Crystal; Space group; System; Method; Result
calcium chloride (CaCl2); Fm-3m; (110) surface plane, 9.4 Å thick film; PET-MAD-S 1.6+D3(BJ) (machine-learned potential); surface energy per unit area 0.43 J/m^2
NiCuAl; P3m1; Ge_Al center, 11.1% Ge-doped; TPSS; DOS near EF (about ±0.4 eV) 0.576 states/eV per atom
hexagonal germanium oxide; -; V_Ge^{×} center, germanium-rich, 27 atoms/cell; PET-OMat-S (machine-learned potential); defect formation energy 11.71 eV
cobalt (Co); -; film with its surfaces parallel to the (0001) planes, about 8 Å thick, with iron in place of the outermost cobalt; GGA-PBEsol; "⟨dNN⟩ 2.439 angstrom; geometric thickness (center to center of the outermost atoms) 6.066 angstrom; distance from a substituent to the closest unsubstituted atom of the slab 2.502 angstrom"